Simulation summary

monoclinic HfO2 (P21/c), As on O's site, on the O site with 3 Hf neighbours at a mean 2.08 Å, net spin 0 μB at charge +1 and 1 μB at charge 0
functional: DD-r2SCAN
remark: it has rearranged away from the named sites; a lower electronic state was found; one charge is never the lowest (negative U); the host also self-traps holes; such barriers missed their lab check, and real ones can be far lower
classical hole capture barrier at charge 0 from the configuration coordinate diagram: 2.21 eV
ΔEb for h⁺ capture (Marcus), initial charge state 0: 0.62 eV